Computed values

crystal	space group	method	remark	net magnetic moment μ [μ_B/atom]
Sc2Ni2In	P4/mbm	r2SCAN+rVV10	-	0.00
Er5Ni2In	I4/mcm	PBEsol	4f moments left out	0.00
RbMg$_4$Bi$_3$	P4/mmm, tetragonal	r2SCAN+rVV10	-	0.00
Ca2Zr3O8	C2/m	r2SCAN	-	0.00
CaCr2O4	Pnma	r2SCAN	-	0.00
Ca$_4$CoO$_6$	R$\bar{3}$c, rhombohedral	r2SCAN+U	-	0.00
Ca$_3$CdO$_4$	Pm$\bar{3}$m, cubic	r2SCAN	-	0.00
La$_3$GeN	Pm$\bar{3}$m, cubic	r2SCAN+rVV10	-	0.00
BaSnSb$_2$	I4/mcm, tetragonal	r2SCAN+rVV10	-	0.00
Ag$_2$In$_2$GeS$_6$	Cc, monoclinic	r2SCAN+rVV10	-	0.00
Cu$_2$ZnSiTe$_4$	I$\bar{4}$, tetragonal	r2SCAN	-	0.00
BaCdOTe	P4/nmm, tetragonal	r2SCAN	the magnetic order is undecided	0.02